Calculated properties

PBEsol+D3(BJ)-ATM predicts that Ta2O5 (space group Cmmm, No. 65) (sheared by +3% between the [001] and [100] axes) (remark: without LO-TO splitting) has a highest-frequency Γ mode without LO–TO splitting of 861 cm⁻¹.
HSE06 predicts that Hf2SnSb3 (space group P-4m2, No. 115) (+2.25% biaxial strain in (100), no Poisson relaxation) (remark: without LO-TO splitting) has a highest-frequency Γ mode without LO–TO splitting of 185 cm⁻¹.
r2SCAN predicts that Ga2PAs (space group P3m1, No. 156) (sheared by +1.12% between the [11-20] and [1-100] axes) (remark: without LO-TO splitting) has a highest-frequency Γ mode without LO–TO splitting of 380 cm⁻¹.
PBEsol predicts that ScMo2B6 (space group P6/mmm, No. 191) (remark: without LO-TO splitting) has a highest-frequency Γ mode without LO–TO splitting of 859 cm⁻¹.
PET-MAD-S 1.6 (machine-learned potential) gives Li2BaSbP (space group I4mm, No. 107) (remark: without LO-TO splitting) a highest-frequency Γ mode without LO–TO splitting of 363 cm⁻¹.
MACE-MPA-0 (machine-learned potential) predicts that WRu2Ir (space group Cmcm, No. 63) (remark: without LO-TO splitting) has a highest-frequency Γ mode without LO–TO splitting of 214 cm⁻¹.
PET-OMat-S (machine-learned potential) predicts that stannite Cu2HgGeS4 (space group I-42m, No. 121) (remark: without LO-TO splitting) has a highest-frequency Γ mode without LO–TO splitting of 349 cm⁻¹.
r2SCAN predicts that BaNiO3 (space group P63mc, No. 186) (+1% isotropic strain within the (0001) plane) (remark: doubtful; without LO-TO splitting) has a highest-frequency Γ mode without LO–TO splitting of 645 cm⁻¹.